Computed values

We ran r2SCAN+rVV10 on the anatase polymorph of TiO2 doped substitutionally with 1 Er (for Ti) and interstitially with 1 H per 16 formula units (lowest-energy configuration found, zero stress, space group Pm, axes of the ideal anatase cell with a ≤ b) (remark: not checked against measurements; includes local shifts around the defects) and found that its site-averaged Ti polar displacement δa is 0.000 Å, its average b-axis polar displacement of titanium atoms is 0.006 Å, its average Ti polar off-centering along c is 0.004 Å and its ionic polarization calculated from formal charges is 0.2 μC/cm2. We ran DFT (LDA) on the Ruddlesden-Popper phase Sr5Ti4O13 with 2 Ba substituted for Sr in a cell of 2 formula units (lowest arrangement found, stress-free, space group Aea2, the ideal Ruddlesden-Popper cell's axes a ≤ b) (remark: not checked against measurements; functionals disagree on whether it's polar; includes local shifts around the defects) and found that its site-averaged Ti polar displacement δa is 0.000 Å, its average b-axis polar displacement of titanium atoms is 0.000 Å and its average Ti polar off-centering along c is 0.004 Å. We ran DFT (LDA) on a (100) TiO2/SiO2 SL (anatase) (2 and 1 cation planes in turn, stress-free, space group P1, the ideal anatase cell's axes) (remark: not checked against measurements) and found that its site-averaged Ti polar displacement δa is 0.010 Å, its average b-axis polar displacement of titanium atoms is 0.016 Å, its average Ti polar off-centering along c is 0.008 Å and its ionic polarization calculated from formal charges is 14.9 μC/cm2.